{"formula": "short-circuited TaN(111)/Hf0.5Zr0.5O2(001)/TaN(111) capacitor with a polar Pca2_1 film and Ta-terminated electrodes", "case": "8 cation planes thick, ordered alloy, rock-salt TaN strained to fit the film, abrupt single-domain model, polarization counted from cubic fluorite, with 1/2 O added and 1/2 H added for each outermost cation at its top interface", "xc": "PBEsol on r2SCAN+rVV10 geometries", "remark": "not checked against measurements; an electrode reconstructed; a band edge may be pinned at the Fermi level; such voltages were far off in lab checks, mostly with the wrong sign", "built-in voltage (top electron barrier minus bottom, at zero displacement field) [V]": -0.42}
{"formula": "short-circuited TiN(111)/ZrO2(001)/TiN(111) capacitor with a polar Pca2_1 film and Ti-terminated electrodes", "case": "8 cation planes thick, rock-salt TiN strained to fit the film, abrupt single-domain model, polarization counted from cubic fluorite, with 1/2 N added for each outermost cation at its top interface", "xc": "TASK on r2SCAN+rVV10 geometries", "remark": "not checked against measurements; a band edge is near the Fermi level in r2SCAN+rVV10, so carriers may spill into the film; electrons in the film probably pin an interface's barrier; such voltages were far off in lab checks, mostly with the wrong sign", "built-in voltage (top electron barrier minus bottom, at zero displacement field) [V]": 0.28}
{"formula": "ferroelectric Pca2_1 Hf0.5Zr0.5O2(001) film sandwiched between Mo(110) electrodes under short-circuit conditions", "case": "8 cation planes thick, ordered alloy, bcc Mo strained to fit the film, abrupt single-domain model, polarization counted from cubic fluorite, with 1/2 O removed and 1/2 F added for each outermost cation at its top interface", "xc": "r2SCAN+rVV10", "remark": "not checked against measurements; such voltages were far off in lab checks, mostly with the wrong sign", "built-in voltage (top electron barrier minus bottom, at zero displacement field) [V]": 0.02}
{"formula": "a shorted capacitor of polar (Pca21) ZrO2 (001) between Mo(110) electrodes", "case": "8 cation planes thick, bcc Mo strained to fit the film, abrupt single-domain model, polarization counted from cubic fluorite, with 1/2 O added and 1/2 H added for each outermost cation at its top interface", "xc": "TASK on r2SCAN+rVV10 geometries", "remark": "not checked against measurements; such voltages were far off in lab checks, mostly with the wrong sign", "built-in voltage (top electron barrier minus bottom, at zero displacement field) [V]": -0.10}
{"formula": "MFM capacitor at 0 V (ferroelectric: Pca21 Hf0.5Zr0.5O2 (111), both electrodes: Pt (111))", "case": "6 cation planes thick, ordered alloy, fcc Pt strained to fit the film, abrupt single-domain model, polarization counted from cubic fluorite, with La in place of all the outermost cations and 1/2 O removed for each outermost cation at its top interface", "xc": "LDA on r2SCAN+rVV10 geometries", "remark": "not checked against measurements; an electrode reconstructed; such voltages were far off in lab checks, mostly with the wrong sign", "built-in voltage (top electron barrier minus bottom, at zero displacement field) [V]": 0.81}
{"formula": "wurtzite Al0.67Sc0.33N(0001) thin-film capacitor with its top and bottom Mo(110) electrodes shorted together", "case": "8 cation planes thick, ordered alloy with zigzag chains of the rarer cation, bcc Mo strained to fit the film, abrupt single-domain model, with 1/3 N added for each outermost cation at its top interface", "xc": "PBEsol on r2SCAN+rVV10 geometries", "remark": "not checked against measurements; an electrode reconstructed; such voltages were far off in lab checks, mostly with the wrong sign", "built-in voltage (top electron barrier minus bottom, at zero displacement field) [V]": 0.13}
{"formula": "ferroelectric Pca2_1 Hf0.5Zr0.5O2(111) film sandwiched between Ru(0001) electrodes under short-circuit conditions", "case": "6 cation planes thick, ordered alloy, hcp Ru strained to fit the film, abrupt single-domain model, polarization counted from cubic fluorite, with Mo in place of the metal of the electrode's first plane at its top interface", "xc": "TASK on r2SCAN+rVV10 geometries", "remark": "not checked against measurements; such voltages were far off in lab checks, mostly with the wrong sign", "built-in voltage (top electron barrier minus bottom, at zero displacement field) [V]": -0.70}
{"formula": "a shorted capacitor of wurtzite Al0.67Sc0.33N (0001) between Ru(0001) electrodes", "case": "8 cation planes thick, ordered alloy with zigzag chains of the rarer cation, hcp Ru strained to fit the film, abrupt single-domain model, with 1/3 N added for each outermost cation at its top interface", "xc": "PBEsol on r2SCAN+rVV10 geometries", "remark": "not checked against measurements; such voltages were far off in lab checks, mostly with the wrong sign", "built-in voltage (top electron barrier minus bottom, at zero displacement field) [V]": 0.36}